Simulation summary

According to DFT-r2SCAN, an O atom (bonded to 3 In and 1 Zn; 2.53 Å from the defect) at an O vacancy holding one H (charge -1; as H on metal; the missing O was bonded to 3 In and 1 Ga; nearest metals Ga at 1.5 Å, Zn at 1.9 Å, Ga at 2.2 Å, Zn at 3.2 Å and Ga at 3.3 Å) in am-InGaZnO$_4$ (remark: such values missed their lab check; a learned potential made the glass; metals trap two of the electrons, and in HSE06 such forms are almost never as stable as charge +1) has a ¹⁷O C_Q of 3.06 MHz and an asymmetry η$_Q$ of the quadrupole coupling tensor of 0.60.